First-principles data

[r2SCAN+rVV10] rs-Al0.83Sc0.17N with 33.3 cation% Ga, stress-free, one quasi-random Al24Ga16Sc8N48 cell: effective coordination number of gallium = 5.9, mean interatomic distance from Ga to its bonded neighbors = 2.101 Å, effective coordination number of scandium = 5.9, mean interatomic distance from Sc to its bonded neighbors = 2.162 Å, effective coordination number of aluminum = 5.9, mean interatomic distance from Al to its bonded neighbors = 2.054 Å
[r2SCAN+rVV10] gadolinium-doped wurtzite GaN (8.33% of cation sites), (0001) film at 0% biaxial strain, one quasi-random Ga44Gd4N48 cell: effective coordination number of gallium = 4.0, mean interatomic distance from Ga to its bonded neighbors = 1.953 Å, effective coordination number of gadolinium = 4.0, mean interatomic distance from Gd to its bonded neighbors = 2.229 Å, effective coordination number of nitrogen = 3.8, mean interatomic distance from N to its bonded neighbors = 1.961 Å
[r2SCAN+rVV10] rock salt GaN with Er on 8.33% of the cation sites, stress-free, one quasi-random Ga44Er4N48 cell: effective coordination number of gallium = 5.8, mean interatomic distance from Ga to its bonded neighbors = 2.116 Å, effective coordination number of erbium = 6.0, mean interatomic distance from Er to its bonded neighbors = 2.282 Å, effective coordination number of nitrogen = 5.8, mean interatomic distance from N to its bonded neighbors = 2.126 Å
[r2SCAN+rVV10] wurtzite GaN with Li on 2.08% of the cation sites and Si on 4.17% of the cation sites, stress-free, one quasi-random Ga45Si2LiN48 cell: effective coordination number of gallium = 4.0, mean interatomic distance from Ga to its bonded neighbors = 1.941 Å, effective coordination number of silicon = 4.0, mean interatomic distance from Si to its bonded neighbors = 1.777 Å, effective coordination number of lithium = 4.0, mean interatomic distance from Li to its bonded neighbors = 2.015 Å